First-principles data

Calculations on TaMoS2Se2 [P3m1, #156] (biaxially strained by -1.5% in the (0001) plane) with PBE+D3(BJ) yield a lattice constant a of 3.237 Å, a lattice constant c of 24.80 Å, a density of 7.361 g/cm³, a mean distance to the nearest neighbour of 2.478 Å, a shortest distance from S to its first shell of neighbours of 2.409 Å and a longest distance from S to its first shell of neighbours of 2.439 Å. Calculations on YMnWO6 [C2/c, #15] with PBE+U yield a lattice constant a of 5.329 Å, a lattice constant b of 8.840 Å, a lattice constant c of 9.792 Å and a β of the conventional cell of 91.80 °. With DFT (PBEsol), we obtain for PrRu3B2 [P6/mmm] (-3% biaxial strain in the (0001) plane) a lattice constant a of 5.313 Å, a lattice constant c of 3.028 Å, a density of 10.45 g/cm³, a mean distance to the nearest neighbour of 2.301 Å, a shortest distance from Ru to its first shell of neighbours of 2.155 Å and a longest distance from Ru to its first shell of neighbours of 2.155 Å. As measured, unstrained PrRu3B2 (hexagonal CeCo3B2 type, P6/mmm) has a = 5.554 Å. Calculations on T2-V5B2Si (-2% uniaxial deformation along [001]) with DFT (r2SCAN) yield a lattice constant a of 5.782 Å, a lattice constant c of 10.49 Å, a density of 5.765 g/cm³, a mean distance to the nearest neighbour of 2.176 Å, a shortest distance from V to its first shell of neighbours of 2.216 Å and a longest distance from V to its first shell of neighbours of 2.623 Å. Measurements on unstrained V5B2Si (T2, I4/mcm) find a = 5.81, c = 10.79 Å (X-ray powder diffraction). With DFT (PBEsol), we obtain for Ca3NCl3 [Pm-3m, #221] a lattice constant a of 5.321 Å, a density of 2.651 g/cm³, a mean distance to the nearest neighbour of 2.661 Å, a shortest distance from Ca to its first shell of neighbours of 2.661 Å and a longest distance from Ca to its first shell of neighbours of 2.661 Å. Calculations on Ag3In [P-3m1, #164] (biaxially strained by +1.2% in the (0001) plane) with DFT (r2SCAN) yield a lattice constant a of 3.064 Å, a lattice constant c of 9.423 Å, a density of 9.503 g/cm³, a mean distance to the nearest neighbour of 2.913 Å, a shortest distance from In to its first shell of neighbours of 3.014 Å and a longest distance from In to its first shell of neighbours of 3.064 Å. Calculations on Ag2Cu7Sn3 [P3m1, #156] with DFT (PBEsol) yield a lattice constant a of 4.378 Å, a lattice constant c of 10.81 Å, a density of 9.408 g/cm³ and a mean distance to the nearest neighbour of 2.610 Å. With DFT (PBE), we obtain for La2ScAl3O9 [Cmmm] (at 8 GPa) a lattice constant a of 5.270 Å, a lattice constant b of 15.74 Å, a lattice constant c of 3.721 Å, a density of 5.894 g/cm³, a mean distance to the nearest neighbour of 1.996 Å and a shortest distance from Sc to its first shell of neighbours of 2.506 Å. With DFT (PBE), we obtain for In2GaAlO6 [P-6m2, #187] (-1.6% uniaxial deformation along [0001]) a lattice constant a of 3.346 Å, a lattice constant c of 11.93 Å, a density of 6.064 g/cm³, a mean distance to the nearest neighbour of 1.976 Å, a shortest distance from O to its first shell of neighbours of 1.867 Å and a longest distance from O to its first shell of neighbours of 2.203 Å. Calculations on Sc2In2AlN5 [R3m, #160] (biaxially strained by +1.6% in the (0001) plane) with DFT (PBEsol) yield a lattice constant a of 3.214 Å, a lattice constant c of 38.38 Å, a density of 6.045 g/cm³, a mean distance to the nearest neighbour of 2.232 Å, a shortest distance from Sc to its first shell of neighbours of 2.234 Å and a longest distance from Sc to its first shell of neighbours of 2.262 Å. Calculations on cubic CaTiO3 [Pm-3m] (at 16 GPa) with DFT (r2SCAN) yield a lattice constant a of 3.768 Å, a density of 4.219 g/cm³, a mean distance to the nearest neighbour of 2.040 Å, a shortest distance from Ti to its first shell of neighbours of 1.884 Å, a longest distance from Ti to its first shell of neighbours of 1.884 Å and a change in volume of -6.847 %. When CaTiO3 (E2_1 (perovskite type), Pm-3m) at ambient pressure is measured, a = 3.81 Å. When CaTiO3 (Pnma) at ambient pressure is measured, the density is 4.1 g/cm³ (293 K). With DFT (r2SCAN), we obtain for Ta2NbSi6 [C222, #21] (biaxially strained by +1.5% in the (001) plane) a lattice constant a of 4.857 Å, a lattice constant b of 8.414 Å, a lattice constant c of 6.531 Å, a density of 7.755 g/cm³, a mean distance to the nearest neighbour of 2.569 Å and a shortest distance from Ta to its first shell of neighbours of 2.608 Å. Calculations on TiAl [P-6m2, #187] (biaxially strained by +0.8% in the (11-20) plane) with DFT (PBE) yield a lattice constant a of 2.890 Å, a lattice constant c of 4.682 Å, a density of 3.705 g/cm³, a mean distance to the nearest neighbour of 2.849 Å, a shortest distance from Ti to its first shell of neighbours of 2.849 Å and a longest distance from Ti to its first shell of neighbours of 2.890 Å. Experiment gives unstrained TiAl (P4/mmm) a density of 3.8 g/cm³. Calculations on ReNb [Pm-3m, #221] (under 4 GPa pressure) with DFT (PBE) yield a lattice constant a of 3.184 Å, a density of 14.36 g/cm³, a mean distance to the nearest neighbour of 2.758 Å and a mean distance from the Re site to its 8 nearest neighbours of 2.758 Å. When Nb0.5Re0.5 (alloy, σ, P42/mnm) at ambient pressure is measured, the density is 14.4 g/cm³. With PBE+D3(BJ), we obtain for Al3B5N4P4 [Cm] (-4.5% uniaxial strain along [100]) a lattice constant a of 11.82 Å, a lattice constant b of 2.809 Å, a lattice constant c of 11.23 Å, a density of 2.883 g/cm³, a mean distance to the nearest neighbour of 1.708 Å and a shortest distance from Al to its first shell of neighbours of 1.849 Å. With rev-vdW-DF2, we obtain for Sn2Si4C5Ge [P3m1] (+2% biaxial strain in the (0001) plane) a lattice constant a of 3.237 Å, a lattice constant c of 19.13 Å, a density of 4.617 g/cm³, a mean distance to the nearest neighbour of 2.005 Å, a shortest distance from Sn to its first shell of neighbours of 2.084 Å and a longest distance from Sn to its first shell of neighbours of 2.287 Å.